formula & space group & theory & result & experimental value \\
\hline
Zr$_2$Ni$_2$Pd & P4/mbm & r²SCAN & shear modulus 59 GPa; Young's modulus 157 GPa & - \\
rhombohedral LiNbO$_3$ & R3c & DD-r²SCANH with spin-orbit coupling & theoretical band gap 5.67 eV & optical gap = 3.72 eV (single crystal, nominally pure, congruent composition (Li-deficient), optical transmission edge) \\
Sr$_2$Pd$_2$Sn(100) & C2/c & r²SCAN+rVV10 & work function 2.63 eV & - \\
CrCoPt$_2$ & P4/mmm & r²SCAN & largest atomic moment 3.18 μB; magnetisation 0.25 T; size of the spin polarisation at Fermi level 77 % & - \\